Simulation summary

At the PBEsol level, the (001) surface of Nb2O3 (space group C2/c) (9.2 Å film) shows a surface energy per unit area of 1.98 J m⁻². At the PET-OMat-S (machine-learned potential) level, the (100) surface of AgCuIn2S4 (space group I-42m) (8.5 Å film) shows a surface energy per unit area of 0.82 J m⁻². At the r²SCAN+D3(BJ) level, the monoclinic ordered In0.5Ga0.5AlO3(001) surface (space group C2/c, no. 15) (10.4-Å-thick slab) shows a surface energy per unit area of 1.31 J m⁻². According to optB88-vdW, the (110) surface of Nb8In (space group I4/mmm) (13.9 Å film) (remark: doubtful: it includes the strain energy of another functional's geometry) has a surface energy per unit area of 2.59 J m⁻².